Calculated properties

r²SCAN ΔSCF on r²SCAN+rVV10 geometries gives an N atom (bonded to 2 C and Ge; N-C 1.44 to 1.45 Å, N-Ge 1.82 Å; one of 2 alike) of intact adsorbed Ge(NMe2)4 on clean Cu(111) surface (θ = 1.14 nm⁻²) (remark: not checked against measurements) an initial-state part of the N 1s shift (relative to N bonded to 2 C and Ge in gaseous Ge(NMe2)4, after adding the adsorbate-free surface's work function) of 2.05 eV.